Computed values

When SrScZn3 (space group R-3m) is calculated with r²SCAN+rVV10, the bulk elastic modulus is 43 GPa.
We ran GGA-PBEsol on Hf2V2C3As (space group P6_3/mmc) and found that its bulk elastic modulus is 231 GPa.